| Formula | Space group | Theory | Average volume per atom [Å^3/atom] |
|---|---|---|---|
| trigonal francium rubidium silver telluride FrRbAg2Te2 | P-3m1 | DFT-PBEsol | 35.2 |